1. PtNa₂I₆ (R3̄, #148): HSE06+D3(BJ) heat of formation -1.05 eV/atom
2. Al₃Cu₂ (I4/mmm, #139): DFT-HSE06 N(E) within ~0.2 eV of E_F 0.292 states/eV per atom
3. TiRuAl2 (F-43m): vdW-DF3-opt2 (remark: doubtful: it includes the strain energy of another functional's geometry) heat of formation -0.54 eV/atom
4. PtMn₂B₂ (Cmmm, #65): LAK N(E) within ~0.2 eV of E_F 0.365 states/eV per atom, spin polarization near the Fermi level -0.76 %, highest spin magnetic moment among all atomic sites 3.493 μB
5. SiO₂ (silica) (Cc, #9): r2SCAN+D3(BJ) average high-frequency dielectric constant 2.145, long-wavelength refractive index n_∞ averaged over polarisation directions 1.464; vs lab value: refractive index 1.47 (tridymite, at 589 nm, average over directions); SiO2 (amorphous): electronic permittivity 2.098 (extrapolated from visible refractive index, refractive index dispersion)
6. Ni₂P (dinickel phosphide) (Fm3̄m, #225): DFT (LDA) heat of formation -0.60 eV/atom; vs lab value: Ni2P (P-62m): formation enthalpy -44 kcal/mol (298 K)
7. Al₃Rh₄Ti (I4/mmm, #139): DFT-HSE06 N(E) within ~0.2 eV of E_F 0.410 states/eV per atom
8. w-boron nitride (P6₃mc, #186): PET-OMat-S (machine-learned potential) directionally averaged lattice thermal conductivity κ_L at 300 K 631.9 W m-1 K-1, basal-plane (⊥ c) lattice thermal conductivity at T = 300 K 653.5 W m-1 K-1, lattice thermal conductivity in the c direction at 300 K 588.6 W m-1 K-1, lattice thermal conductivity (κ_xx + κ_yy + κ_zz)/3 at 300 K with one isotope per element 1182 W m-1 K-1; vs lab value: BN (cubic, F-43m): thermal conductivity 6 W/(cm K) (300 K); BN (h-BN, P63/mmc): thermal conductivity 602 W/(m K) (in the basal plane, 298 K, trilayer, uncertainty 247); BN (hexagonal, P63/mmc): thermal conductivity 1.7 W/(m K) (polycrystal, along c, 298 K, pyrolytic BN, textured)
9. Sn₂VTa (I4mm, #107), under 2 GPa: DFT-HSE06 cell volume per atom 20.3 Å³/atom
10. In2Ga3As2Sb3 (R3m), +1% biaxial strain in the (10-10) plane: r2SCAN0 E_strain 2.548 meV/atom, average in-plane stress (tensile positive) 1.350 GPa
11. CdGeN₂ (cadmium germanium nitride) (I4̄m2, #119): LAK cell volume per atom 21.5 Å³/atom
12. ZrTiS6 (Pm), +5.4% shear strain between [010] and [001]: rVV10 calculated direct band gap 0.680 eV
13. PtNiCu₂ (P4/mmm, #123): DFT-PBEsol lowest ω_opt(Γ) (< 0 if imaginary) 141.5 1/cm
14. VTaNb (Imma, #74): DFT-PBEsol N(E) within ~0.2 eV of E_F 1.260 states/eV per atom
15. TeSe₂ (C2/m, #12), uniaxial strain ε = +2% along [001]: optB86b-vdW (remark: doubtful: it relaxed to a cell whose proportions differ from the given one's by over 8%) E_strain 1.801 meV/atom, uniaxial normal stress (compression negative) 1.099 GPa
16. Ra4S3O (C2/m): PET-MAD-S 1.6 (machine-learned potential) (remark: doubtful: it relaxed to a cell whose proportions differ from the given one's by over 8%) cell volume per atom 33.3 Å³/atom
17. In3AlAs4 (R3m), +2.4% uniaxial strain along [11-20]: HSE12s calculated bandgap energy 0.76 eV
18. HfSr₆O₈ (Fm3̄m, #225): r2SCAN+rVV10 conduction-band effective mass 0.50 mₑ
19. InZnSr₄ (P4/mmm, #123), uniaxial strain ε = -1.2% along [001]: DFT-r2SCAN N(E) within ~0.2 eV of E_F 0.751 states/eV per atom, E_strain 0.407 meV/atom, uniaxial normal stress (compression negative) -0.322 GPa
20. Mg₃PbSeTe₃ (P3m1, #156), cell parameters taken from HgMg₃SeTe₃: DSH calculated direct band gap 2.509 eV
21. Ti3VC2 (R-3m), on the lattice of Ti3TaC2: AM05 N(E) within ~0.4 eV of E_F 0.724 states/eV per atom
22. CaSrBa₂O₄ (P2/m, #10), +5.4% shear, axes [100] and [010]: r2SCAN+D3(BJ) ε(0) 49.8
23. Ir2PdGa3 (P4/mmm): HSE12+SOC N(E) within ~0.2 eV of E_F 0.168 states/eV per atom
24. LuGe₂NbO₈ (I4̄, #82): CAM-B3LYP (remark: without LO-TO splitting) highest optical phonon frequency at Γ 826 1/cm
25. Pb2CdSnSe4 (R3m), -0.8% uniaxial strain along [0001]: DFT-HSE06 lowest ω_opt(Γ) (< 0 if imaginary) 31.36 1/cm
26. Sn₂InAu (P4/mmm, #123): DFT-PBEsol arithmetic mean of the Voigt and Reuss shear moduli 10.48 GPa, polycrystalline Young's modulus (Hill) 29.63 GPa, elastic constant C11 71.83 GPa, elastic constant C12 52.85 GPa, elastic constant C13 50.18 GPa, elastic constant C33 65.21 GPa
27. W₃SSe₅ (P3m1, #156): rev-vdW-DF2 (remark: doubtful: it includes the strain energy of another functional's geometry) heat of formation -0.34 eV/atom
28. Zn₃AgMg₂ (R3̄m, #166): PET-OMat-S (machine-learned potential) lowest ω_opt(Γ) (< 0 if imaginary) 55.31 1/cm
29. alpha-Bi₂SeO₅, +1.6% biaxial strain in (100), no Poisson relaxation: HSE06+D3(BJ) calculated bandgap energy 4.07 eV
30. HfMnF₆ (R3̄, #148): DFT-PBEsol lowest ω_opt(Γ) (< 0 if imaginary) 21.71 1/cm
31. ZnHgSSe (R3m, #160): optPBE-vdW cell volume per atom 25.6 Å³/atom
32. KAuI₂ (potassium diiodoaurate) (P6₃/mmc, #194): AM05 heat of formation -0.79 eV/atom